{"compound": "a-InGaZnO₄ at a low density of 4.75 g/cm³", "system": "Zn atom (bonded to 4 O at 1.89 to 2.09 Å), defect-free quenched configuration #8", "method": "HSE06 on r²SCAN geometries", "remark": "such values missed their lab check; a learned potential made the glass", "quadrupole coupling C_Q of ⁶⁷Zn [MHz]": 25.9}